[r2SCAN+rVV10] NH2/H-terminated AlN(10-10), with one NH2 per surface Al and one H per surface N, reaction N-H* + AlEt3 → N-AlEt2* + C2H6 (first ligand exchange), 0.93 nm² cell: product-state bond length of the newly formed Al–N bond = 1.84 Å